First-principles data

compound & symmetry & functional & ΔE from this crystal to the lowest-energy alternative found by structure search (both optimized with a machine-learned interatomic potential) [meV atom⁻¹] \\
\hline
MgBe$_3$O$_4$ & Pmn2$_1$, orthorhombic & a learned potential & 29 \\
FeSbO$_3$ & Pcca, orthorhombic & a learned potential & -23 \\
Mn$_7$O$_8$ & Fm$\bar{3}$m, cubic & a learned potential & 9 \\
Pd$_3$Zn$_4$ & I4/mmm, tetragonal & a learned potential & -5 \\